{"compound": "Al2O3", "system": "Al primary knock-on atom (PKA), corundum, CN = 6 (O), 190 atoms, 0 K, PKA direction [1 -0.12 -0.88 -0.05], 38° off a PKA-to-ligand vector, impact parameter b = 0.8 Å to Al 2.7 Å ahead", "method": "r2SCAN molecular dynamics", "maximum kinetic energy of any atom other than the PKA at a recoil energy of 35.7 eV [eV]": 8.3, "maximum kinetic energy of any atom other than the PKA at a recoil energy of 42.8 eV [eV]": 10.7, "maximum kinetic energy of any atom other than the PKA at a recoil energy of 51.4 eV [eV]": 13.7, "maximum kinetic energy of any atom other than the PKA at a recoil energy of 61.6 eV [eV]": 17.3, "maximum kinetic energy of any atom other than the PKA at a recoil energy of 74 eV [eV]": 21.6, "maximum kinetic energy of any atom other than the PKA at a recoil energy of 81 eV [eV]": 23.9}
{"compound": "Si3N4", "system": "N primary knock-on atom (PKA), 182-atom β-Si3N4 supercell at 0 K, primary knock-on atom on a threefold axis with 3 Si nearest neighbours, launched roughly 3° off [-1010], 50° from head-on with one of them, on a line missing the Si atom 1.1 Å ahead by 1.3 Å", "method": "r2SCAN molecular dynamics", "maximum kinetic energy of any atom other than the PKA at a recoil energy of 24.8 eV [eV]": 7.2}
{"compound": "HfO2", "system": "O primary knock-on atom (PKA), baddeleyite-type monoclinic phase with a < b < c and β = 99°, 192-atom cell, T = 0 K, primary knock-on atom bonded to 4 Hf, launched ~3° off [010] and 48° from head-on with a bonded neighbour, aimed to miss the O atom 2.7 Å ahead by 0.4 Å", "method": "r2SCAN molecular dynamics", "maximum kinetic energy of any atom other than the PKA at a recoil energy of 11.9 eV [eV]": 2.3, "maximum kinetic energy of any atom other than the PKA at a recoil energy of 14.3 eV [eV]": 3.0, "maximum kinetic energy of any atom other than the PKA at a recoil energy of 17.2 eV [eV]": 3.5, "maximum kinetic energy of any atom other than the PKA at a recoil energy of 20.6 eV [eV]": 4.3, "maximum kinetic energy of any atom other than the PKA at a recoil energy of 22.6 eV [eV]": 4.5}
{"compound": "C", "space_group": "Fd-3m", "system": "C primary knock-on atom (PKA), T = 0 K, 184 atoms, CN = 4 (C), initial velocity along [0.69 1 -0.38], 54° off the PKA→bonded neighbor vector, impact parameter b = 0.8 Å to C 4.3 Å ahead", "method": "r2SCAN molecular dynamics", "maximum kinetic energy of any atom other than the PKA at a recoil energy of 11.9 eV [eV]": 1.6, "maximum kinetic energy of any atom other than the PKA at a recoil energy of 17.2 eV [eV]": 2.3, "maximum kinetic energy of any atom other than the PKA at a recoil energy of 20.6 eV [eV]": 2.0, "maximum kinetic energy of any atom other than the PKA at a recoil energy of 24.8 eV [eV]": 4.2, "maximum kinetic energy of any atom other than the PKA at a recoil energy of 29.7 eV [eV]": 3.7, "maximum kinetic energy of any atom other than the PKA at a recoil energy of 35.7 eV [eV]": 4.3}